Computed values

Q: What does vdW-DF-C09 give for the palladium iridium germanide PdIrGe [Pm, #6]?
A: The density of states N(E) averaged over approximately E<sub>F</sub> ± 0.4 eV is 0.610 states/eV per atom.

Task: estimate the PET-OMAD-S (machine-learned potential) result for a neutral Sr-on-Al antisite defect (Sr<sub>Al</sub>) (5-fold site) in SrGa<sub>2</sub>Al<sub>2</sub> intermetallic [Imm2, #44] (25-atom cell, chemical potentials of the pure elements).
Answer: E<sub>f</sub> 2.03 eV

Q: What does DFT (LDA) give for a (110)-oriented ordered Sc<sub>0.5</sub>In<sub>0.25</sub>Ga<sub>0.25</sub>N surface [P4/mmm, #123] (6.7-Å-thick slab)?
A: The work function φ is 4.48 eV.

Q: What does DFT (LDA) give for Li<sub>3</sub>PS<sub>3</sub>Se [Cm, #8] (remark: doubtful)?
A: The harmonic mean of the directional hole effective masses is 1.204 mₑ.

Task: estimate the DFT-PBEsol result for As substituting for C (next to 3 Si and 1 Ta) in TaSiC2 [P63mc] (1 in 16) (remark: doubtful: it includes the strain energy of another functional's geometry).
Answer: energy of substitution 0.95 eV

Task: estimate the PBE+SOC result for the (110) surface of beta-LiPb [Pm-3m] (12.6 Å film) (remark: doubtful).
Answer: density of states N(E) averaged over approximately E<sub>F</sub> ± 0.2 eV 0.346 states/eV per atom

Q: What does rev-vdW-DF2 give for a Pb-for-Sb substitution (Pb<sub>Sb</sub>) (site 2 of 2) in Bi<sub>2</sub>GeSb<sub>2</sub>Te<sub>7</sub> [P3m1, #156] (substitution level 1/6)?
A: The lattice parameter a is 4.339 angstrom, the lattice parameter c is 23.83 angstrom, the ⟨d<sub>NN</sub>⟩ (dopant site, 6-fold coordination) is 3.216 angstrom and the ΔV<sub>atom</sub>/V<sub>atom</sub> is 0.195 %.

Task: estimate the PBEsol0 result for the cadmium mercury selenide Cd<sub>2</sub>HgSe<sub>3</sub> [P3m1, #156].
Answer: computed energy gap 1.18 eV

Q: What does DFT-PBE give for a (010)-oriented K<sub>2</sub>PbSiTe<sub>4</sub> surface [C2/m, #12] (8.4-Å-thick slab)?
A: The ionization energy is 4.48 eV.

Task: estimate the r²SCAN+D3(BJ) result for a neutral Sn vacancy in HfSnPtSe6 [P3m1] (36-atom cell).
Answer: average outward displacement of the defect's nearest neighbors -0.009 angstrom and maximum displacement of a host atom from its unrelaxed position 0.268 angstrom

Task: estimate the DFT (LDA) result for a two-dimensional crystal of BiSbSe<sub>3</sub> [R3m, #160] (layer count 1).
Answer: electron affinity 5.08 eV

Task: estimate the rev-vdW-DF2 result for a two-dimensional crystal of ordered In<sub>0.5</sub>Ga<sub>0.5</sub>S [P-3m1, #164] (2 layers thick) (remark: doubtful).
Answer: ionization energy 6.51 eV